formula	symmetry	case	theory	remark	vacancy trapping energy of interstitial oxygen neglecting zero-point energy (positive when trapping is favorable) [eV]	energy released when the vacancy captures an interstitial O atom (positive if exothermic, with r²SCAN zero-point correction) [eV]
cubic TiRu	Pm$\bar{3}$m, #221	V_Ru–O complex, O with 1 Ru and 4 Ti neighbors	RPBE on rescaled r2SCAN geometries	not checked against measurements	2.39	2.38
trigonal divanadium nitride	P$\bar{3}$1m, #162	V_N–O complex, lowest in energy of the symmetry-distinct N sites, O–V coordination number 6	RPBE on rescaled r2SCAN geometries	not checked against measurements; includes the vacancy's move to another kind of site	1.93	1.93